r2SCAN+rVV10 run on MgRu2Te5 (Pmn2_1) finished: density = 7.63 g/cm³, energy above competing phases = 50 meV/atom, cohesive energy = 3.98 eV/atom